Calculated properties

Task: estimate the DD-PBE0 on HSE06 geometries result for Si on Hf's site in monoclinic HfO2 [P21/c] (charge -1, spin 1/2, about C1 symmetry, nucleus: Hf with 7 O at 2.03 to 2.24 Å, 3.46 Å from the atom with the most spin).
Answer: local spin population from Voronoi analysis 0.009 electrons

Q: What does HSE06 on r2SCAN geometries give for an O atom (bonded to 2 In and 2 Zn; 3.92 Å from the defect) at interstitial H (charge -1; as a hydroxyl; nearest metals Zn at 2.5 Å, In at 2.9 Å, Ga at 3.3 Å, Ga at 3.4 Å and Zn at 3.6 Å) in underdense amorphous InGaZnO₄ of density 4.75 g/cm³ (remark: such values missed their lab check; a learned potential made the glass; it may ionize in a larger cell; metals trap two of the electrons, and in HSE06 such forms are almost never as stable as charge +1)?
A: The C_Q(¹⁷O) is -2.76 MHz.

Task: estimate the binary-encounter-Bethe (BEB) theory on Hartree-Fock orbitals with an ωB97M-V threshold result for gaseous Si(NEt2)(OMe)2 (name: (diethylamido)dimethoxosilicon) (remark: not checked against measurements).
Answer: total electron-impact ionization cross section at 50 eV 21.9 Å², total electron-impact ionization cross section at 70 eV 23.6 Å², total electron-impact ionization cross section at 100 eV 23.4 Å², total electron-impact ionization cross section at 200 eV 18.9 Å², total electron-impact ionization cross section at 500 eV 11.2 Å² and total electron-impact ionization cross section at 1000 eV 6.83 Å²

Q: What does ωB97X-D3(BJ) give for the gas-phase activation of HI by Ir(acac)(CO) to give the oxidative-addition product IrH(acac)I(CO) (acac: acetylacetonate)?
A: The q_Hirshfeld(Ir) in the first reactant is 0.11 e, the bond distance d(I–H) (reactant 2, reacting bond) is 1.61 Å, the second-reactant Mayer bond order for the I–H bond that undergoes reaction is 0.99 and the Hirshfeld partial charge on the I atom of the second reactant is -0.06 e.

Q: What does PBEsol give for silicon-doped wurtzite Al₀.₇₅Sc₀.₂₅N (6.25% of the cation sites) with 2.08% compensating cation vacancies ((0001) film, equibiaxial strain +2%, one SQS realization (Al₃₂Sc₁₂Si₃N₄₈), single polarization domain) (remark: not checked against measurements)?
A: The second-order elastic constant C11 is 284 GPa, the second-order elastic constant C12 is 124 GPa, the second-order elastic constant C13 is 114 GPa, the second-order elastic constant C33 is 164 GPa and the second-order elastic constant C44 is 106 GPa.

Task: estimate the HSE06 on r2SCAN geometries result for an O atom (bonded to 4 In; 3.39 Å from the defect) at interstitial H (charge -1; as a hydroxyl; nearest metals In at 2.6 Å, In at 2.6 Å, In at 2.6 Å, In at 2.8 Å and In at 3.1 Å) in amorphous InGaO_x (In/Ga = 3/1) (remark: such values missed their lab check; a learned potential made the glass; it may ionize in a larger cell; metals trap two of the electrons, and in HSE06 such forms are almost never as stable as charge +1; includes a lasting rearrangement of the glass).
Answer: C_Q(¹⁷O) -3.72 MHz

Q: What does RPBE//r2SCAN+rVV10 give for the reaction Hf* + NH3(g) → Hf(NH3)* at the added Hf atom (originally bonded to 6 F) on HfF₄ (100) with one HfF₄ unit added (1.52 nm² supercell) (remark: not checked against measurements)?
A: The ΔE_uptake of the ligand is -0.72 eV.

Task: estimate the transition-state theory on PBEsol with r2SCAN+rVV10's prefactor result for a single Cu adatom at a B step (with a triangular microfacet), with Sn in every second site of its edge, of Cu(111) (remark: the same calculation in r2SCAN+rVV10 missed its lab check on barriers; the adatom is metastable, as it's lower once it enters or rearranges the surface; the added element's arrangement is assumed).
Answer: per-path rate constant for interlayer hopping down the step at 25 °C 36 s⁻¹, per-path rate constant for interlayer hopping down the step at 100 °C 5600 s⁻¹, per-path rate constant for interlayer hopping down the step at 250 °C 1.7e+06 s⁻¹ and per-path rate constant for interlayer hopping down the step at 400 °C 4.2e+07 s⁻¹

Q: What does r2SCAN+rVV10 give for MoCl5 adsorbed on a full inhibitor layer of 1,2-ethanedithiol (bound by ethanedithiol → C2H4* + 2 S* + H2; 2.0 per nm²), less one molecule per cell, on W(110) (clean surface) (surface cell area 1.48 nm²) (remark: not checked against measurements; the inhibitors move aside, over an unknown barrier)?
A: The molecular ΔE_ads (negative for binding) is -5.51 eV.

Q: What does ωB97X-D3(BJ) give for the gas-phase transition state leading from PtCl₂(CO)₂ and SiH₂Cl₂ to the oxidative-addition product Pt(SiH₂Cl)Cl₃(CO)₂ (singlet PES)?
A: The imaginary-mode wavenumber (magnitude) is 142 cm⁻¹ and the Hirshfeld group charge Q of the atoms originating from the first reactant is 0.10 e.

Task: estimate the harmonic transition-state theory on rev-vdW-DF2 result for CH₃OH(ad) → CH₃O(ad) + H(ad) on EtCp/Ru(0001) (EtCp precoverage 1.9 × 10¹⁴ cm⁻²) (supercell area of 1.59 nm²) (remark: this method missed its lab check on clean surfaces' barriers; any barrier to entering the layer is left out).
Answer: common logarithm of the reaction probability per surface collision from the gas phase at 300 °C, layer blocking not included -2.6

Task: estimate the r2SCAN+rVV10 result for free-standing monolayer 1H-MoS₂ with a 21.8°, S-S-bonded 5-7 tilt boundary and one adsorbed Sn atom (at the site where it adsorbs) (remark: this method missed its lab check).
Answer: absolute out-of-plane displacement from the sheet mid-plane 3.25 Å

Task: estimate the HSE06 on r2SCAN geometries result for an O atom (bonded to 3 In; 3.10 Å from the defect) at an O vacancy holding two H (charge 0; as two H on metals; the missing O was bonded to 3 In; nearest metals In at 1.9 Å, In at 2.2 Å, In at 2.3 Å, Zn at 2.9 Å and Zn at 3.2 Å) in a-In–Ga–Zn–O with cation ratio In:Ga:Zn = 4:2:3 (remark: such values missed their lab check; a learned potential made the glass; the sign means little, as η is near 1).
Answer: C_Q(¹⁷O) 3.84 MHz

Task: estimate the HSE06 ΔSCF result for an O atom (bonded to 4 Al at 1.89 to 2.01 Å; 4.7 Å into the amorphous Al2SiO5 from the interface at the N face (000-1) of GaN) in a stack of Al2SiO5 on GaN(0001) (remark: atoms' shifts narrowly missed their lab check; one small model of the interface).
Answer: O 1s XPS peak shift towards higher binding energy from the average position inside the amorphous Al₂SiO₅ 1.43 eV

Q: What does HISS give for O vacancy with added H near the amorphous HfO₂/amorphous InGa₃Zn₂O₈ interface (at a depth of 0.1 Å in amorphous HfO₂ from interface 2) (remark: one site in one model; the defect moves or rebonds away from this site; a lower structure may be missing; the passivant doesn't stay bonded at the defect; a nearby site is lower; a lower state of another sort isn't counted; not checked against measurements)?
A: The binding energy of H relative to a free H atom (positive if bound), Fermi level at the VBM of amorphous InGa₃Zn₂O₈ is 5.35 eV and the binding energy of H relative to a free H atom (positive if bound), Fermi level at midgap of amorphous InGa₃Zn₂O₈ is 3.44 eV.

Task: estimate the r²SCAN result for an aluminum atom occupying a zirconium lattice site next to hydrogen at an interstitial site (Al(Zr)–Hᵢ) in monoclinic ZrO₂ (charge state 0).
Answer: mean Bader charge on 2 Zr atoms at 3.8 Å from the defect centre 2.66 e

Task: estimate the HISS result for an N dangling bond (backed by three Ga) with O in place of the N near the interface of Al2O3 on GaN(0001) (1.3 Å inside GaN from interface 2, Al₂O₃/GaN on the (0001̄) N face) (remark: one site in one model; not checked against measurements).
Answer: passivation reaction energy (negative if exothermic) exchanging atoms with O2 molecules and N2 molecules (Fermi level at mid-gap of GaN) -4.25 eV

Task: estimate the ωB97M(2)//PBE0-D3(BJ) result for the gas-phase reaction CH2CHCHO → CH2CHCO + H.
Answer: reaction enthalpy ΔrH at T = 298 K 374.4 kJ mol⁻¹

Task: estimate the r2SCAN+rVV10 result for wurtzite ZnO with Ca on 8.33% of the cation sites ((0001) film at +2% biaxial strain, one quasi-random Zn44Ca4O48 cell).
Answer: unit-cell volume per cation site 24.46 Å^3, c/a axial ratio 1.521, mean wurtzite u value 0.3964 and in-plane film stress, averaged over the two in-plane directions (tensile > 0) 3.6 GPa

Task: estimate the r2SCAN + T-matrix and Boltzmann transport result for a boron atom occupying a phosphorus lattice site (B(P)) in cubic InP [F4̄3m, #216] (defects of charge -2 at 1 × 10²⁰ cm⁻³, no scattering by free electrons or holes) (remark: this method missed its lab check on dopants that give free carriers).
Answer: average mass-only phonon-defect scattering rate at 0.5 THz 0.0015 ns⁻¹, average mass-only phonon-defect scattering rate at 1 THz 0.030 ns⁻¹, average mass-only phonon-defect scattering rate at 1.5 THz 0.24 ns⁻¹, average mass-only phonon-defect scattering rate at 2 THz 1.3 ns⁻¹ and average mass-only phonon-defect scattering rate at 3 THz 1.1 ns⁻¹

Q: What does PBEsol give for antipolar orthorhombic (Pbca) ZrO2 with Al on 3.12% of the cation sites and F on 1.56% of the anion sites (stress-free, one quasi-random Zr31AlO63F cell) (remark: not checked against measurements)?
A: The calculated bandgap energy (counting any defect levels) is 3.75 eV.

Q: What does PW6B95-D3(BJ)//ωB97X-D3(BJ) give for the gas-phase silylation Mo(CH2CHCH2)Cp(CO)2 + SiH4 → Mo(CH2CHCH2)(SiH3)(CO)2 + CpH (remark: not checked against measurements; the saddle lies below the separated products)?
A: The 298 K activation enthalpy for the singlet channel measured from the separated-reactant asymptote is 226.5 kJ mol⁻¹.

Task: estimate the PBEsol ΔSCF on r2SCAN geometries result for Li on Zn's site next to Sn on Zn's site in wurtzite ZnO [P63mc] (charge +1, atom: O with 1 Sn at 1.97 Å, 2 Zn at 1.98 Å and 1 Li at 2.07 Å, 2.0 Å from the defect) (remark: such values missed their lab check).
Answer: O 1s core-electron binding energy shift (ΔCEBE) relative to the pristine lattice 0.56 eV

Q: What does r²SCAN give for boron at a substitutional site next to sodium at an interstitial site (B(Si)–Naᵢ) in diamond cubic Si [Fd3̄m, #227] (charge 0, C3v symmetry, local vibrational mode: the highest of 2)?
A: The ¹¹B→¹⁰B isotope shift of the harmonic frequency for the defect's B atom is 28.6 cm⁻¹ and the harmonic frequency shift on substituting ³⁰Si for ²⁸Si at a neighboring site 2.07 Å from the defect B atom is -2.2 cm⁻¹.